DFT results

Within r²SCAN, CaYNi4In2 (space group Pmm2) is found to have a permittivity at 633 nm (ε1) of -5.9 and a permittivity at 633 nm (ε2) of 19.
orthorhombic TbAl4 (space group Imma) was studied in r²SCAN, where its volume equals 18.8 Å³ per atom.
Within r²SCAN, BaSeO3 (space group R3c) is found to have a distance to the next valence band of 0.85 eV.
Within r²SCAN, trigonal NiIr2 (space group P-3m1) is found to have a shear modulus of 180 GPa, a Young's modulus of 453 GPa, a Poisson ratio of 0.26, a density of 18.6 g/cm³, a hydrostatic bulk modulus of 311 GPa and a universal anisotropy index of 0.33.
PdHBr4 (space group C2/c) was studied in r2SCAN+rVV10, where its electrons per atom (filled shells, Pd 4d) equals 8.7, its band centre from the Fermi level (filled shells, Pd 4d) equals -3.56 eV, its electrons per atom (filled shells, H 1s) equals 0.6, its band centre from the Fermi level (filled shells, H 1s) equals -6.19 eV, its electrons per atom (filled shells, Br 4p) equals 5.2 and its band centre from the Fermi level (filled shells, Br 4p) equals -2.84 eV.
triclinic Rb2NaMn3F12 (space group P-1) was studied in r2SCAN+U, where its hole mass (at 17° from b) equals 3.0 m_e and its hole mass (at 13° from [11−1]) equals 3.6 m_e.
HgCr2Se4 (space group Fd-3m) was studied in r²SCAN, where its field gradient's asymmetry (Se) equals 0.00.
orthorhombic V8Ga (space group Fmmm) was studied in r²SCAN, where its absorption of a small sphere in water (400 to 700 nm) equals 10 μm²/μm³ and its absorption of a small sphere in water (700 to 1350 nm) equals 4.0 μm²/μm³.
scheelite-type YVO4 was studied in r²SCAN, where its electron mass (in the ab plane) equals 2.7 m_e and its electron mass (along c) equals 21 m_e.
Within HSE, BaCrS2 (space group P4/nmm) is found to have a calculated band gap of 1.15 eV.
triclinic KLiAg2Cl6 (space group P1) was studied in r2SCAN+rVV10, where its sunlight absorbed by an opaque piece equals 70 %, its daylight through a 10 nm film equals 80 %, its width of hyperbolic range equals 0.60 eV and its mean interband ε2 from 800 to 2500 nm equals 6.9.
Within r²SCAN, hexagonal La6FeGa2 (space group P-62m) is found to have a resistivity times mean free path along worst axis of 48.0 ×10⁻¹⁶ Ω m².